Task: estimate the r2SCAN+SOC result for the (010) surface of Sc4AsTe4 (C2/m) (6.0 Å film) (remark: doubtful: it includes the strain energy of another functional's geometry).
Answer: surface energy 0.84 J/m2

Q: What does HSE06 hybrid DFT give for Ti9In2Pd16 (C2/m) (far pair)?
A: The density of states within about 0.4 eV of the Fermi level is 0.319 states/eV per atom.

Task: estimate the BEEF-vdW result for a Sc4PtIn3(110) slab (P4/mmm, tetragonal) (6.8 Å thick film) (remark: doubtful).
Answer: density of states within about 0.2 eV of the Fermi level 0.913 states/eV per atom

Task: estimate the HSE06 hybrid DFT result for Sn3Ge7Si2 (C2, monoclinic).
Answer: density of states within about 0.4 eV of the Fermi level 0.020 states/eV per atom

Task: estimate the r2SCAN+rVV10 result for the (11-20) surface of BaPdO3 (P63mc) (8.5 Å film).
Answer: electron affinity 3.96 eV

Task: estimate the BEEF-vdW result for CoPt2Cu (R-3m, rhombohedral).
Answer: density of states within about 0.2 eV of the Fermi level 0.897 states/eV per atom, mean Fermi velocity 4.111 10⁵ m/s, spin polarisation near the Fermi level -58.91 % and largest spin moment on one atom 1.911 μB

Q: What does GGA-PBEsol give for a zircon-type PrCrO4(110) slab (10.2 Å thick film)?
A: The surface energy is 0.65 J/m2.

Task: estimate the vdW-DF-cx result for Mn8V3FeAl4 (Pm-3m) (remark: doubtful: it includes the strain energy of another functional's geometry).
Answer: formation energy -0.26 eV/atom

Task: estimate the HSE06 hybrid DFT result for LaZn4Ga2 (P2/m, monoclinic).
Answer: calculated band gap 0.00 eV

Task: estimate the HSE06@PBE result for an ultrathin sheet of Sn2PtS6 (C2/m, monoclinic) (2-layer stack).
Answer: ionization energy 6.90 eV

Task: estimate the PET-OMat-S (machine-learned potential) result for a neutral Ar interstitial in Ba2Au5Ge3 (P-4m2) (30-atom cell, from the pure elements).
Answer: formation energy 3.44 eV

Q: What does HSE06 hybrid DFT give for the (100) surface of Co2NiCu (I-4m2) (3.5 Å film)?
A: The calculated band gap is 0.00 eV.